Simulation summary

compound & symmetry & functional & remark & result \\
\hline
AgAuS$_2$ & #12 & vdW-DF & doubtful: it relaxed to a cell whose proportions differ from the given one's by over 8% & calculated band gap 0.24 eV \\
CsK3Te2 & P-4m2 & DFT-PBEsol & - & volume 47.7 Å³ per atom \\